formula  symmetry  method  remark  energy of mixing from SnSiO4 and SnGeO4 in the P2 structure [meV/atom]
Sn₃Si₂GeO₁₂  No. 3  GGA-PBEsol  doubtful: it includes the strain energy of another functional's geometry  -26.40